DFT results

BaLuCuTeS2 (Cmcm) by HSE => magnetic moment 0.00 μB/atom
PdS6Br2 (P-1, No. 2) by HSE06 with spin-orbit coupling => calculated energy band gap 2.01 eV